Computed values

Sn2GeSiO8 (Pm) / DFT (PBEsol) / E_f: -1.94 eV/atom
CsAu3O2 (P-3m1) / PBEsol+U (remark: doubtful: it relaxed to a cell whose proportions differ from the given one's by over 8%) / bulk modulus K: 17 GPa